We ran optPBE-vdW on orthorhombic WV₂CrN₄ (Cmmm) and found that its V/N is 9.4 Å³/atom.
When triclinic C₂₀H₁₀Cl₈O₄ (P1̄) is calculated with rVV10, the hole effective mass (harmonic mean over directions) is 2.673 m_e.